{"compound": "interstitial-type O defect near the boundary of non-crystalline HfO2 on non-crystalline In2O3", "system": "2.4 Å into the amorphous HfO2 from interface 1, bonded to 1 Hf + 2 O at charge +2, bonded to 2 Hf + 2 In at charge -2", "method": "TASK", "remark": "one site in one model; the glass itself may hold the carrier; the defect moves or rebonds away from this site; the same calculation in HSE06 missed its lab check", "transition level above valence band of amorphous In2O3 (+1/0) [eV]": 0.04, "transition level above valence band of amorphous In2O3 (0/-2) [eV]": 0.67}